DFT results

Fr2FeF6 [I4/mmm]
functional: r2SCAN+U
width of the fully spin-polarized energy window below the VBM: 1.16 eV
onset of opposite-spin states above the bottom of the conduction band: 1.79 eV

PuY2Tl3Se6 [C2/m]
functional: r2SCAN+rVV10
width of the fully spin-polarized energy window below the VBM: 0.02 eV
onset of opposite-spin states above the bottom of the conduction band: 0.82 eV

VHgTlCl4 [P21/m]
functional: r2SCAN+U+rVV10
width of the fully spin-polarized energy window below the VBM: 0.26 eV
onset of opposite-spin states above the bottom of the conduction band: 0.78 eV

V2AgF12 [P-1]
functional: r2SCAN+rVV10
width of the fully spin-polarized energy window below the VBM: 0.06 eV
onset of opposite-spin states above the bottom of the conduction band: 0.91 eV

GdK3Te2O9 [P63/mmc]
functional: r2SCAN
width of the fully spin-polarized energy window below the VBM: 0.00 eV
onset of opposite-spin states above the bottom of the conduction band: 0.11 eV

V3SbP4O16 [Pm]
functional: r2SCAN+U
width of the fully spin-polarized energy window below the VBM: 0.87 eV
onset of opposite-spin states above the bottom of the conduction band: 1.21 eV

Cs2UB2O6 [R-3m]
functional: r2SCAN+U
width of the fully spin-polarized energy window below the VBM: 1.86 eV
onset of opposite-spin states above the bottom of the conduction band: 0.86 eV

NpCuTlS3 [Cmcm]
functional: r2SCAN
width of the fully spin-polarized energy window below the VBM: 0.12 eV
onset of opposite-spin states above the bottom of the conduction band: 0.74 eV